tetragonal La3Ru2Zn2P (lanthanum ruthenium zinc phosphide) in I4/mmm, (001)-oriented surface by PET-MAD => adsorption energy of whole N2 by a learned potential, which relaxed the structures -0.83 eV
tetragonal CaRh2ZnP (calcium rhodium zinc phosphide) in P4/nmm, (001)-oriented surface by PET-MAD => adsorption energy of whole N2 by a learned potential, which relaxed the structures -0.54 eV
orthorhombic La2ScTiGe2 (lanthanum scandium titanium germanide) in Immm, (001)-oriented surface by PET-MAD => adsorption energy of whole N2 by a learned potential, which relaxed the structures -0.66 eV
orthorhombic zirconium disilicide (ZrSi2) in Cmcm, (021)-oriented surface by PET-MAD => adsorption energy of whole N2 by a learned potential, which relaxed the structures -0.14 eV
Sr7CuBi2 in Cmc21, (110) surface by PET-MAD => adsorption energy of whole N2 by a learned potential, which relaxed the structures -2.12 eV
tetragonal LaRu2ZnP (lanthanum ruthenium zinc phosphide) in P4/nmm, (112)-oriented surface by PET-MAD => adsorption energy of whole N2 by a learned potential, which relaxed the structures -0.85 eV
monoclinic CeIr3B (cerium iridium boride) in Cm, (001)-oriented surface by PET-MAD => adsorption energy of whole N2 by a learned potential, which relaxed the structures -1.32 eV